Task: estimate the r²SCAN+rVV10 result for melt-quenched amorphous As5Te50Se45 (at.%) (remark: a learned potential made the glass).
Answer: density 5.168 g/cm³, Young's modulus 17.1 GPa, mean coordination 2.20, mean bond length 2.612 Å and formation energy 0.0927 eV/atom

Task: estimate the r²SCAN+rVV10 result for amorphous As44Sb13Ge6Te37 (remark: a learned potential made the glass).
Answer: density 5.422 g/cm³, Young's modulus 24.4 GPa, mean coordination 2.77, mean bond length 2.650 Å and formation energy 0.0794 eV/atom

Q: What does r²SCAN+rVV10 give for amorphous Si74Mg26 oxynitride with 39% N (remark: a learned potential made the glass)?
A: The density is 2.764 g/cm³, the Young's modulus is 142 GPa, the mean coordination of the cations is 4.16, the mean bond length is 1.795 Å and the formation energy is -2.18 eV/atom.

Task: estimate the a learned potential result for melt-quenched amorphous MgO–SiO2 (65 mol% MgO, 35 mol% SiO2).
Answer: density 2.784 g/cm³, number density 83.43 atoms/nm³ and mean coordination of the cations 4.575

Task: estimate the r²SCAN+rVV10 result for melt-quenched amorphous Si0.56Al0.29Y0.15O1.34N0.29 (remark: a learned potential made the glass).
Answer: density 3.200 g/cm³, Young's modulus 116 GPa, mean coordination of the cations 4.48, mean bond length 1.855 Å and formation energy -2.78 eV/atom

Task: estimate the a learned potential result for amorphous Sb24Ge11.5Se38.1S26.4.
Answer: density 4.268 g/cm³ and number density 33.77 atoms/nm³

Task: estimate the r²SCAN+rVV10 result for melt-quenched amorphous Nb2O5–La2O3 (62 mol% Nb2O5, 38 mol% La2O3) (remark: a learned potential made the glass).
Answer: density 5.317 g/cm³, Young's modulus 77.9 GPa, mean coordination of the cations 6.42, mean bond length 2.218 Å and formation energy -3.23 eV/atom

Task: estimate the r²SCAN+rVV10 result for melt-quenched amorphous In2O3-ZnO (molar ratio 86.9:13.1) (remark: a learned potential made the glass).
Answer: density 6.777 g/cm³, Young's modulus 106 GPa, mean coordination of the cations 5.49, mean bond length 2.152 Å and formation energy -1.76 eV/atom

Task: estimate the r²SCAN+rVV10 result for melt-quenched amorphous TiO2–La2O3–GeO2 (72.9 mol% TiO2, 17.6 mol% La2O3, 9.4 mol% GeO2) (remark: a learned potential made the glass).
Answer: density 4.818 g/cm³, Young's modulus 101 GPa, mean coordination of the cations 6.12, mean bond length 2.151 Å and formation energy -3.37 eV/atom

Q: What does r²SCAN+rVV10 give for melt-quenched amorphous SiO2–La2O3–TiO2 (65 mol% SiO2, 25 mol% La2O3, 10 mol% TiO2) (remark: a learned potential made the glass)?
A: The density is 4.350 g/cm³, the Young's modulus is 76.3 GPa, the mean coordination of the cations is 5.44, the mean bond length is 2.133 Å and the formation energy is -3.35 eV/atom.

Task: estimate the r²SCAN+rVV10 result for melt-quenched amorphous Si0.49Y0.3Al0.21O1.02N0.48 (remark: a learned potential made the glass).
Answer: density 3.659 g/cm³, Young's modulus 128 GPa, mean coordination of the cations 4.78, mean bond length 1.974 Å and formation energy -2.64 eV/atom

Task: estimate the r²SCAN result for amorphous Ca70Ti30 (remark: a learned potential made the glass).
Answer: density 1.982 g/cm³, mean coordination 12.1, mean bond length 3.641 Å and formation energy 0.213 eV/atom